TiMn2Sb (Fm-3m, No. 225) was studied in PET-OMat-S (machine-learned potential), where its bulk modulus equals 178 GPa.
Within DFT (PBEsol), Ti4Nb2Mo (P-1, No. 2) is found to have a bulk modulus of 145 GPa.
Sc3Au2Al3Zn (Cm, No. 8) was studied in MACE-MPA-0 (machine-learned potential), where its bulk modulus equals 85 GPa.
Within DFT (PBEsol), HfRu2Si2 (I4/mmm, No. 139) is found to have a bulk modulus of 210 GPa.
Cd4ZnSeTe4 (Cm, No. 8) was studied in DFT (PBEsol), where its bulk modulus equals 45 GPa.
BiGaO3 (P2_1/c, No. 14) was studied in DFT (PBEsol), where its bulk modulus equals 58 GPa.
BaCaNi4Ge2 (P-6m2) was studied in DFT (PBEsol), where its bulk modulus equals 78 GPa.
Within MACE-MPA-0 (machine-learned potential), TiCoPtAl (I-4m2, No. 119) is found to have a bulk modulus of 203 GPa.
Within PET-OMAD-S (machine-learned potential), Sn3Sb2As (I4/mmm) is found to have a bulk modulus of 58 GPa.
Within DFT (PBEsol), Mg4SnSb (P4/mmm) is found to have a bulk modulus of 39 GPa.
Rb4K4Ag4AsP3 (Cm, No. 8) was studied in PET-OMAD-S+D3(BJ) (machine-learned potential), where its bulk modulus equals 28 GPa.
Ti4C2SbP (P-6m2) was studied in DFT (PBEsol), where its bulk modulus equals 170 GPa.
Within DFT (PBEsol), MoRu2Ni2 (Fmm2, No. 42) is found to have a bulk modulus of 280 GPa.
CaIrRu (Imma, No. 74) was studied in PET-OMat-S (machine-learned potential), where its bulk modulus equals 148 GPa.
Within r2SCAN meta-GGA, Ba2UMnS6 (Fm-3m) is found to have a bulk modulus of 62 GPa.
Within PET-OMat-S (machine-learned potential), Sc6Sb3AsSe2 (C2/m) is found to have a bulk modulus of 73 GPa.
Mg2ZnHgTe4 (Pm, No. 6) was studied in PET-OMAD-S+D3(BJ) (machine-learned potential), where its bulk modulus equals 43 GPa.
Within PET-OMAD-S (machine-learned potential), Sr3Cu2Ga7 (C2/m, No. 12) is found to have a bulk modulus of 56 GPa.
Fe6Ga (R-3m, No. 166) was studied in MACE-MPA-0 (machine-learned potential), where its bulk modulus equals 179 GPa.
Within PET-MAD-S 1.6 (machine-learned potential), La3CSb (P6_3/mmc, No. 194) is found to have a bulk modulus of 37 GPa.
Within EAM (force field), FeCo4PtNi6 (Immm) is found to have a bulk modulus of 182 GPa.
Sc2ZrN3 (Immm) was studied in DFT (PBEsol), where its bulk modulus equals 233 GPa.
Within DFT (PBEsol), PtSnSe (Pca2_1, No. 29) is found to have a bulk modulus of 123 GPa.
Within DFT (PBEsol), SrCa2Ir (Cmcm, No. 63) is found to have a bulk modulus of 29 GPa.